DFT results

According to DFT (r2SCAN), the (101) La4Sc surface in I4/mmm (t_film = 7.2 Å) has an average nearest-neighbor distance ⟨d_NN⟩ of 3.384 Å, a distance between the top and bottom atomic planes of the slab of 6.457 Å and a separation of the closest pair of atoms of 3.184 Å.
According to DFT (PBEsol), La4Zn2In in R-3m (remark: without LO-TO splitting) has a highest-frequency Γ mode without LO–TO splitting of 143 cm^-1.